Simulation summary

DFT (LDA) run on CaZnO2 [R-3m], R-3m ordering, 38% unlike pairs (remark: doubtful: it includes the strain energy of another functional's geometry) finished: heat of formation = -2.35 eV/atom
MACE-MPA-0 (machine-learned potential) run on CoNiSi [F-43m] finished: heat of formation = -0.04 eV/atom
DFT (PBEsol) run on MgSb2 [P21/m] finished: heat of formation = -0.10 eV/atom
SevenNet-0 (machine-learned potential) run on Ru5Co [P-6m2] finished: heat of formation = 0.09 eV/atom
DFT (PBE) run on NbSn2STe4Se, free-standing 2D crystal finished: heat of formation = -0.28 eV/atom
DFT (PBE) run on TaSi3C2Ge2 [P3m1] (remark: doubtful: it includes the strain energy of another functional's geometry) finished: heat of formation = 0.19 eV/atom
BLYP run on Nb4N [Pm-3m] finished: heat of formation = -0.33 eV/atom
DFT (PBE) run on Mo3CrS4Se4 [P3m1] (remark: doubtful: it includes the strain energy of another functional's geometry) finished: heat of formation = -0.71 eV/atom
DFT (PBEsol) run on MgCdTe2 [R3m] finished: heat of formation = -0.60 eV/atom
rev-vdW-DF2 run on GeSi2N4 [R3m] finished: heat of formation = -0.75 eV/atom
DFT (PBE) run on KSc2AgS4 [P2/m] (remark: doubtful: it includes the strain energy of another functional's geometry) finished: heat of formation = -1.52 eV/atom
DFT (PBEsol) run on CuMg4As3 [P-6m2] finished: heat of formation = -0.22 eV/atom